{"formula": "Al4Zr2C5", "sg": "R-3m", "xc": "PBEsol", "a [angstrom]": 3.330, "c [angstrom]": 40.82}
{"formula": "Ga2InAsSb2", "sg": "#119", "xc": "PBEsol", "a [angstrom]": 5.506, "c [angstrom]": 9.052, "mass density [g/cm³]": 6.930, "average nearest-neighbor distance [angstrom]": 2.852, "smallest interatomic separation [angstrom]": 2.851}
{"formula": "K3Au3Sb2", "sg": "#166", "case": "Sr_K (14-fold site), 1 in 12", "xc": "PBEsol", "a [angstrom]": 6.141, "c [angstrom]": 21.57, "average of the 14 shortest interatomic distances from the doping site [angstrom]": 3.601, "change in average atomic volume [%]": -0.868}
{"formula": "Mg4SnGe", "sg": "P4/mmm", "case": "Sb substituting for Ge, 1 in 4", "xc": "PBEsol", "a [angstrom]": 4.687, "c [angstrom]": 6.558, "average of the 8 shortest interatomic distances from the doping site [angstrom]": 2.970, "change in average atomic volume [%]": 2.518}
{"formula": "Ru2CoCu", "sg": "Pmmm", "xc": "PBEsol", "remark": "doubtful", "a [angstrom]": 2.564, "b [angstrom]": 3.667, "c [angstrom]": 5.133, "mass density [g/cm³]": 11.17, "average nearest-neighbor distance [angstrom]": 2.533, "smallest interatomic separation [angstrom]": 2.502}
{"formula": "Ti2CuZnSi4", "sg": "P-4m2", "xc": "PBEsol", "a [angstrom]": 3.565, "c [angstrom]": 8.544}
{"formula": "ordered In0.8Ga0.2As", "sg": "#8", "xc": "PBEsol", "a [angstrom]": 7.364, "b [angstrom]": 4.252, "c [angstrom]": 17.52}
{"formula": "LiYAgP2", "sg": "#10", "xc": "PBEsol", "a [angstrom]": 3.849, "b [angstrom]": 3.911, "c [angstrom]": 5.532}
{"formula": "Sc2O2S", "sg": "P63/mmc", "case": "Ti substituting for Sc, 8.33% Ti", "xc": "PBEsol", "a [angstrom]": 3.501, "c [angstrom]": 12.41, "average of the 4 shortest interatomic distances from the doping site [angstrom]": 2.046, "change in average atomic volume [%]": -0.847}
{"formula": "2H-SiC", "sg": "P63mc", "case": "B substituting for C, under -0.75% of biaxial strain in the (0001) plane, 1 in 18", "xc": "PBEsol", "a [angstrom]": 3.052, "c [angstrom]": 5.096, "average of the 4 shortest interatomic distances from the doping site [angstrom]": 1.929, "change in average atomic volume [%]": 0.814}
{"formula": "Si7C", "sg": "#215", "xc": "PBEsol", "a [angstrom]": 5.162}
{"formula": "B20 AlPt", "sg": "#198", "xc": "PBEsol", "a [angstrom]": 4.868, "mass density [g/cm³]": 12.78, "average nearest-neighbor distance [angstrom]": 2.596, "smallest interatomic separation [angstrom]": 2.596, "experimental value": "a = 4.85 Å (cubic), density = 12.8 g/cm³ (X-ray)"}